First-principles data

Calculations on CdSn5S6 [Pm] (-0.75% biaxial strain in the (010) plane) with rVV10 yield an average electron effective mass of 0.36 m₀.